Compound & System & Functional & Result \\
\hline
pseudomorphic Nb/Ag(110) & 1 monolayer & r²SCAN+rVV10 & electronic work function (EWF) 4.20 eV; d_min(first layer–Ag_sub) 2.84 Å; Bader partial charge per atom in the first layer 0.64 e; abs(m_s) per atom in the topmost layer, Hirshfeld partitioning 1.19 Bohr magnetons; d-band center of the topmost atomic layer (E_F = 0) 0.28 eV \\
an adlayer of atomic H on Co/Si-terminated CoSi2(110) & 1.21 nm² cell & rev-vdW-DF2 & Φ(θ = 17.3 nm⁻²) 4.72 eV; adsorbate Bader charge, averaged over the adlayer, at 17.3 adsorbates/nm² -0.44 e; Φ(θ = 19.8 nm⁻²) 4.60 eV; adsorbate Bader charge, averaged over the adlayer, at 19.8 adsorbates/nm² -0.41 e \\